Computed values

Formula  Space group  Case  Method  Remark  Result  observed
tetragonal Mn3PtN (manganese platinum nitride)  P-4m2, No. 115  -  PBEsol+SOC  -  average DOS within approximately ±0.4 eV of the Fermi level 0.815 states/eV per atom; largest atomic spin magnetic moment 2.784 μB; largest absolute orbital contribution to an atom's magnetic moment 0.046 μB  -
Mg4ZnCd3Al4  P-43m  -  r2SCAN  -  average DOS within approximately ±0.4 eV of the Fermi level 0.345 states/eV per atom  -
orthorhombic TaVIr2O8 (tantalum vanadium iridium oxide)  Immm, No. 71  +1% biaxial strain in the (001) plane, other dimensions held  r2SCAN  -  average DOS within approximately ±0.4 eV of the Fermi level 0.314 states/eV per atom; spin polarisation in the vicinity of the Fermi level 29.37 %; largest atomic spin magnetic moment 1.130 μB; energy relative to the unstrained structure 4.790 meV per atom; mean in-plane stress σ_∥ (positive = tensile) 6.929 GPa  -
hexagonal intermetallic Nb2PtAl3  P6_3/mmc, No. 194  -  OFR2  -  average DOS within approximately ±0.4 eV of the Fermi level 0.417 states/eV per atom  -
monoclinic ordered Sr0.5Ca0.5YAu2Zn2  C2/m, No. 12  -2.4% biaxial strain in the (001) plane  vdW-DF-cx  doubtful: the average over energy may be far from the value at the Fermi level itself, and can even change the other way  average DOS within approximately ±0.4 eV of the Fermi level 0.604 states/eV per atom  -
monoclinic HfMoSn2S8 (hafnium molybdenum tin sulfide)  C2/m, No. 12  at 2 GPa  AM05  -  average DOS within approximately ±0.4 eV of the Fermi level 0.451 states/eV per atom  -
monoclinic ordered W0.5Mo0.5  P2_1/m, No. 11  -  LDA  -  average DOS within approximately ±0.4 eV of the Fermi level 0.591 states/eV per atom  -
Ta4ZrNbW2Co4  Amm2  +1.5% biaxial strain in the (001) plane, other dimensions held  LDA  -  average DOS within approximately ±0.4 eV of the Fermi level 0.998 states/eV per atom  -
ScAgGa  Cmcm  -  PBEsol  -  average DOS within approximately ±0.4 eV of the Fermi level 0.674 states/eV per atom  -
rhombohedral SnGe2Sb2Te6  R3m, No. 160  at 6 GPa  HSE06  -  average DOS within approximately ±0.4 eV of the Fermi level 0.203 states/eV per atom  -
rhombohedral intermetallic CaY2Al9  R-3m, No. 166  -  PBEsol  -  average DOS within approximately ±0.4 eV of the Fermi level 0.474 states/eV per atom; Voigt–Reuss–Hill shear modulus 35.13 GPa; VRH-averaged elastic modulus E 91.05 GPa; elastic tensor component C11 132.3 GPa; elastic tensor component C12 39.59 GPa; elastic tensor component C13 45.42 GPa  -
triclinic NbSnS2Se2  P-1, No. 2  -  HSE06+D3(BJ)  -  average DOS within approximately ±0.4 eV of the Fermi level 0.290 states/eV per atom  -
tetragonal ordered BaMg0.25Zn0.75Ge  I-42m, No. 121  -  HSE06  -  average DOS within approximately ±0.4 eV of the Fermi level 0.113 states/eV per atom; maximum zone-centre vibrational frequency of the computational cell 260.6 cm-1; energy of mixing ΔE_mix (reference states: BaMgGe and BaZnGe, both in space group P4/nmm) 5.797 meV per atom  -
tetragonal Ba3Ti2S7 (barium titanium sulfide)  I4/mmm, No. 139  -  optB88-vdW  -  average DOS within approximately ±0.4 eV of the Fermi level 0.244 states/eV per atom  -
Zn3GaN4  P-43m  -  PBEsol  -  average DOS within approximately ±0.4 eV of the Fermi level 0.599 states/eV per atom; Voigt–Reuss–Hill shear modulus 42.94 GPa; VRH-averaged elastic modulus E 118.0 GPa; maximum zone-centre vibrational frequency of the computational cell 604.4 cm-1; energy of mixing ΔE_mix (reference states: ZnN and GaN, both in space group F-43m) 9.922 meV per atom; VRH Poisson's ratio 0.374  -
trigonal W2Nb4C5Si  P3m1, No. 156  -  OFR2  -  average DOS within approximately ±0.4 eV of the Fermi level 0.545 states/eV per atom  -
trigonal WSn3S3Se5  P3m1, No. 156  -  rev-vdW-DF2  -  average DOS within approximately ±0.4 eV of the Fermi level 0.244 states/eV per atom  -
hexagonal intermetallic ScHf5  P-62m, No. 189  -  OFR2  -  average DOS within approximately ±0.4 eV of the Fermi level 0.816 states/eV per atom  -
inverse spinel Fe3O4  -  +3% uniaxial strain along [001], other dimensions held  r²SCAN+rVV10  -  average DOS within approximately ±0.4 eV of the Fermi level 0.493 states/eV per atom; spin polarisation in the vicinity of the Fermi level -99.94 %; largest atomic spin magnetic moment 3.966 μB; energy relative to the unstrained structure 7.870 meV per atom; σ_uniaxial (tensile > 0) 7.718 GPa  unstrained Fe3O4 (Fd-3m): ordered moment 3.82 μB (for Fe, A site, polarized neutron diffraction)
tetragonal Gd3GaO (gadolinium gallium oxide)  P-4m2, No. 115  -  HSE06  -  average DOS within approximately ±0.4 eV of the Fermi level 0.434 states/eV per atom; largest atomic spin magnetic moment 7.110 μB  -
monoclinic intermetallic Ni3Cu2Ga  P2/m, No. 10  -  optB86b-vdW  -  average DOS within approximately ±0.4 eV of the Fermi level 0.692 states/eV per atom  -
monoclinic intermetallic SrAu2AgAl2  C2/m, No. 12  -  vdW-DF2  -  average DOS within approximately ±0.4 eV of the Fermi level 0.389 states/eV per atom  -
Al4N2PAs  I-42m  -  WC  -  average DOS within approximately ±0.4 eV of the Fermi level 0.179 states/eV per atom  -
CoPtCu10  C2/m  at 6 GPa  PBEsol  -  average DOS within approximately ±0.4 eV of the Fermi level 0.570 states/eV per atom; spin polarisation in the vicinity of the Fermi level -41.85 %; largest atomic spin magnetic moment 1.275 μB  -
cubic V4SiSe8  F-43m, No. 216  -  rMS-RPBEl  -  average DOS within approximately ±0.4 eV of the Fermi level 0.308 states/eV per atom; spin polarisation in the vicinity of the Fermi level -66.25 %; largest atomic spin magnetic moment 1.067 μB  -
tetragonal PdPtNi2GeSi  P4mm, No. 99  -  HSE06  -  average DOS within approximately ±0.4 eV of the Fermi level 0.126 states/eV per atom  -
Y3PdLiAg  I4/mmm  -  SCAN  -  average DOS within approximately ±0.4 eV of the Fermi level 0.716 states/eV per atom  -
monoclinic ordered Sn0.375Ge0.625  Cm, No. 8  -  r2SCAN  -  average DOS within approximately ±0.4 eV of the Fermi level 0.065 states/eV per atom; alloy formation energy referenced to the P63/mmc phases of germanium and tin 47.59 meV per atom  -
MnCu  P4/mmm  -  r²SCAN+rVV10  -  average DOS within approximately ±0.4 eV of the Fermi level 0.408 states/eV per atom; largest atomic spin magnetic moment 3.852 μB  -
tetragonal BaPtSi3 (barium platinum silicide)  I4mm, No. 107  -  r²SCAN+SOC  -  average DOS within approximately ±0.4 eV of the Fermi level 0.312 states/eV per atom  -
tetragonal ordered Zr0.5Ti0.5Al  P4/mmm, No. 123  -  WC  -  average DOS within approximately ±0.4 eV of the Fermi level 0.816 states/eV per atom  -
tetragonal intermetallic La5YAu4Ga2  I4mm, No. 107  -  optB86b-vdW  doubtful: the average over energy may be far from the value at the Fermi level itself, and can even change the other way  average DOS within approximately ±0.4 eV of the Fermi level 0.875 states/eV per atom  -